Simulation summary

Q: What does transition-state theory on rev-vdW-DF2//r2SCAN+rVV10 give for the reaction O-H* + HfCl4 → O-HfCl3* + HCl at a full inhibitor layer of butylphosphonic acid (bound by BuPO3H2 + OH* → PC4H10O3* + H2O; 3.4 per nm²) on a-SiO₂ slab with 4.1 surface OH per nm² (in-plane cell area 1.45 nm², pressure of the gas 10 Pa) (remark: not checked against measurements; an unconfirmed saddle; one patch of a glass that a learned potential made; the separated products may be too high; the slab has a lower form; with estimated vibrations)?
A: The log10 of the net turnover frequency in s⁻¹ at 150 °C, neglecting competing reactions is -15.5, the log10 of the net turnover frequency in s⁻¹ at 250 °C, neglecting competing reactions is -10.2 and the log10 of the net turnover frequency in s⁻¹ at 350 °C, neglecting competing reactions is -7.2.

Task: estimate the transition-state theory on rev-vdW-DF2//r2SCAN+rVV10 result for the reaction RuO4 → RuO3* + O* at a full inhibitor layer of butyl(dimethylamino)dimethylsilane (bound by SiMe2(nBu)(NMe2) → SiC8H20N* + ½ H2; 1.9 per nm²) on bare ruthenium(0001) (in-plane cell area 1.57 nm², pressure of the gas 10 Pa) (remark: not checked against measurements; an unconfirmed saddle; the inhibitors move aside, over an unknown barrier; with estimated vibrations).
Answer: log10 of the net turnover frequency in s⁻¹ at 150 °C, neglecting competing reactions 4.3, log10 of the net turnover frequency in s⁻¹ at 250 °C, neglecting competing reactions 4.3 and log10 of the net turnover frequency in s⁻¹ at 350 °C, neglecting competing reactions 4.2

Q: What does transition-state theory on HSE06-D3(BJ)//r2SCAN+rVV10 give for the reaction N-H* + Hf(MeCp)2Me(OMe) → N-Hf(MeCp)2(OMe)* + CH4 (Hf(MeCp)2Me(OMe) = methoxo(methyl)bis(methylcyclopentadienyl)hafnium) at a full inhibitor layer of acetylacetone (enol) (bound by Hacac + NH2* → C5H7O2* + NH3; 3.4 per nm²), less one molecule per cell, on a-Si₃N₄ with 4.3 NH₂/nm² and 4.3 NH/nm² (in-plane cell area 1.16 nm², pressure of the gas 10 Pa) (remark: not checked against measurements; an unconfirmed saddle; its edge-sharing tetrahedra may be unusually reactive; one patch of a glass that a learned potential made; the separated products may be too high; the slab has a lower form; with estimated vibrations)?
A: The log10 of the net turnover frequency in s⁻¹ at 150 °C, neglecting competing reactions is -22.4, the log10 of the net turnover frequency in s⁻¹ at 250 °C, neglecting competing reactions is -19.0 and the log10 of the net turnover frequency in s⁻¹ at 350 °C, neglecting competing reactions is -16.7.